a-GaZnO (Ga:Zn = 2:1), O atom (bonded to 3 Zn; 3.77 Å from the defect) at interstitial H (charge -1; as H on metal; nearest metals Zn at 1.6 Å, Ga at 1.8 Å, Ga at 2.9 Å, Zn at 3.1 Å and Zn at 3.2 Å) by LAK on r²SCAN geometries (remark: such values missed their lab check; a learned potential made the glass; usually not the lowest form at this charge) -> ¹⁷O C_Q 5.11 MHz
a-GaZnO (Ga:Zn = 5:1), O atom (bonded to 2 Ga and 1 Zn at 1.86 to 1.93 Å), defect-free, quenched sample 7 by r²SCAN with semicore states (remark: such values missed their lab check; a learned potential made the glass) -> ¹⁷O C_Q 5.49 MHz
a-InZnO (In:Zn = 1:3), O atom (bonded to 2 In and 1 Zn; 1.66 Å from the defect) at interstitial H (charge +1; as a hydroxyl; nearest metals Zn at 2.3 Å, Zn at 2.4 Å, In at 2.7 Å, Zn at 2.9 Å and Zn at 3.2 Å) by r2SCAN (remark: such values missed their lab check; a learned potential made the glass; includes a lasting rearrangement of the glass) -> ¹⁷O C_Q 2.70 MHz, quadrupolar asymmetry 0.52
amorphous In-Zn oxide (In:Zn = 2:1), O atom (bonded to 4 In; 3.98 Å from the defect) at interstitial H (charge +1; as a hydroxyl; nearest metals Zn at 2.4 Å, In at 2.6 Å, Zn at 2.8 Å, In at 2.9 Å and In at 2.9 Å) by r2SCAN (remark: such values missed their lab check; a learned potential made the glass) -> ¹⁷O C_Q -2.56 MHz, quadrupolar asymmetry 0.89
low-density non-crystalline InGaZnO4 (mass density 5.53 g/cm³), O atom (bonded to 1 In, 1 Ga and 2 Zn; 3.28 Å from the defect) at an O vacancy with one H 2.7 Å away (charge -1; as H on metal; the missing O was bonded to 2 In and 1 Zn; the metals nearest to the vacant site are Zn at 1.7 Å, In at 1.7 Å, In at 2.3 Å, Zn at 3.2 Å and In at 3.3 Å) by r2SCAN (remark: such values missed their lab check; a learned potential made the glass; metals trap two of the electrons, and in HSE06 such forms are almost never as stable as charge +1) -> ¹⁷O C_Q 2.33 MHz, quadrupolar asymmetry 0.78
a-InGaO (In:Ga = 1:5), O atom (bonded to 3 Ga; to 4 Ga without the defect; 2.50 Å from the defect) at an O vacancy holding one H (charge -1; as H on metal; the missing O was bonded to 3 Ga; nearest metals Ga at 1.4 Å, Ga at 1.9 Å, Ga at 2.0 Å, Ga at 3.2 Å and Ga at 3.5 Å) by HSE06 on r²SCAN geometries (remark: such values missed their lab check; a learned potential made the glass; metals trap two of the electrons, and in HSE06 such forms are almost never as stable as charge +1; the sign means little, as η is near 1) -> ¹⁷O C_Q -5.46 MHz
a-InGaO (In:Ga = 1:2), O atom (bonded to 1 In and 2 Ga at 1.82 to 2.07 Å), defect-free, quenched sample 6 by LAK on r²SCAN geometries (remark: such values missed their lab check; a learned potential made the glass) -> ¹⁷O C_Q 4.69 MHz
a-InGaO (In:Ga = 3:1), O atom (neighbours Ga at 1.79 Å (which has 4 O), In at 2.09 Å (6 O), In at 2.17 Å (5 O); 2.4 Å from the defect) at interstitial H (charge -1; as H on metal; nearest metals In at 1.7 Å, In at 2.1 Å, In at 2.9 Å, Ga at 3.0 Å and In at 3.6 Å) by r2SCAN (remark: such values missed their lab check; a learned potential made the glass; usually not the lowest form at this charge; includes a lasting rearrangement of the glass) -> ¹⁷O C_Q 5.19 MHz, quadrupolar asymmetry 0.60
amorphous In-Zn oxide (In:Zn = 1:5), O atom (bonded to 1 In and 3 Zn; 3.83 Å from the defect) at an O vacancy (charge +2; the missing O was bonded to 2 In and 2 Zn; nearest metals Zn at 2.0 Å, In at 2.4 Å, Zn at 2.6 Å, In at 2.9 Å and Zn at 3.3 Å) by HSE06 on r²SCAN geometries (remark: such values missed their lab check; a learned potential made the glass) -> ¹⁷O C_Q -2.42 MHz
amorphous In-Ga-Zn-O (In:Ga:Zn = 1:4:1), O atom (bonded to 1 In and 2 Ga; 3.70 Å from the defect) at interstitial H (charge -1; as H on metal; nearest metals Ga at 1.7 Å, Ga at 1.8 Å, Ga at 2.7 Å, Ga at 2.9 Å and Zn at 3.2 Å) by r2SCAN (remark: such values missed their lab check; a learned potential made the glass; usually not the lowest form at this charge) -> ¹⁷O C_Q 5.88 MHz, quadrupolar asymmetry 0.51
amorphous In-Ga-Zn-O (In:Ga:Zn = 5:1:6), O atom (bonded to 2 In and 1 Ga at 1.83 to 2.10 Å), defect-free, quenched sample 5 by LAK on r²SCAN geometries (remark: such values missed their lab check; a learned potential made the glass) -> ¹⁷O C_Q 4.22 MHz
amorphous In-Ga-Zn oxide (In:Ga:Zn = 1:1:2), O atom (neighbours Ga at 1.77 Å (which has 4 O), Zn at 1.92 Å (3 O), Zn at 2.01 Å (3 O); 2.58 Å from the defect) at interstitial H (charge -1; as H on metal; nearest metals Zn at 1.7 Å, Zn at 1.8 Å, Zn at 2.8 Å, Zn at 3.0 Å and In at 3.0 Å) by HSE06 on r²SCAN geometries (remark: such values missed their lab check; a learned potential made the glass; usually not the lowest form at this charge) -> ¹⁷O C_Q -4.98 MHz, quadrupolar asymmetry 0.72
amorphous In-Ga-Zn-O (In:Ga:Zn = 3:1:1), O atom (bonded to 1 In and 2 Ga; 2.47 Å from the defect) at an O vacancy holding one H (charge -1; as H on metal; the missing O was bonded to 2 In and 1 Ga; nearest metals In at 2.0 Å, Ga at 2.2 Å, In at 2.3 Å, In at 3.4 Å and Ga at 3.6 Å) by r2SCAN (remark: such values missed their lab check; a learned potential made the glass; metals trap two of the electrons, and in HSE06 such forms are almost never as stable as charge +1) -> ¹⁷O C_Q 4.02 MHz, quadrupolar asymmetry 0.74
amorphous In-Ga-Zn-O (In:Ga:Zn = 3:2:1), O atom (bonded to 1 In and 2 Ga; 3.94 Å from the defect) at an O vacancy with two H 2.1 and 4.1 Å away (charge +2; as one H on metal and a hydroxyl; the missing O was bonded to 1 In and 2 Ga; the metals nearest to the vacant site are Ga at 2.4 Å, In at 2.5 Å, Ga at 2.6 Å, In at 3.2 Å and In at 3.3 Å) by HSE06 on r²SCAN geometries (remark: such values missed their lab check; a learned potential made the glass) -> ¹⁷O C_Q 6.32 MHz
glassy Ga2O3, O atom (bonded to 3 Ga at 1.85 to 2.00 Å) (the lower in coupling of 2 such), defect-free, quenched sample 5 by LAK on r²SCAN geometries (remark: such values missed their lab check; a learned potential made the glass) -> ¹⁷O C_Q 4.72 MHz
amorphous In-Ga-Zn-O (In:Ga:Zn = 2:3:1), O atom (bonded to 2 Ga and 1 Zn; 3.76 Å from the defect) at interstitial H (charge -1; as a hydroxyl; nearest metals Zn at 2.3 Å, Zn at 2.4 Å, In at 2.6 Å, Ga at 2.6 Å and Ga at 2.7 Å) by HSE06 on r²SCAN geometries (remark: such values missed their lab check; a learned potential made the glass; metals trap two of the electrons, and in HSE06 such forms are almost never as stable as charge +1; includes a lasting rearrangement of the glass; the sign means little, as η is near 1) -> ¹⁷O C_Q 6.26 MHz